Computed values

Formula & Symmetry & Method & Result \\
\hline
Ti2Mg2BaO7 & Imm2 & hybrid DFT (HSE06) & calculated direct band gap 4.54 eV; calculated energy gap including spin-orbit interaction 3.84 eV \\
BaTl2O4 & Fd-3m & DFT (r2SCAN) & Tl–O nearest-neighbor distance 2.31 angstrom; Ba–O nearest-neighbor distance 2.49 angstrom \\
Ir3Zr2Ca & P4/mmm & DFT (r2SCAN) & intensity reflection coefficient at 450 nm 38 %; intensity reflection coefficient at 550 nm 42 %; intensity reflection coefficient at 633 nm 53 %; intensity reflection coefficient at 650 nm 55 % \\
Ti4ZnC2 & Cmcm & DFT (r2SCAN) & interband contribution to ε2 at 3 eV 14; interband contribution to ε2 at 5 eV 9.4 \\
I-copper(I) tetrathiomolybdate & I-42m & r2SCAN+rVV10 & in-plane (ab) hole effective mass 1.1 mₑ; hole effective mass along [001] 1.3 mₑ \\
HfInCuS4 & Imma & DFT (r2SCAN) & E(VB) − E(VB−1) 0.00 eV \\
BiPt2Pd9 & P4/mmm & DFT (r2SCAN) & electronic DOS at the Fermi energy 1.00 per eV per atom \\
Pt2Y3Si2 & Cmcm & DFT (r2SCAN) & interband contribution to ε2 at 0.5 eV 32; interband contribution to ε2 at 0.75 eV 24; interband contribution to ε2 at 1 eV 23; interband contribution to ε2 at 1.25 eV 23; interband contribution to ε2 at 1.5 eV 21; interband contribution to ε2 at 2 eV 19 \\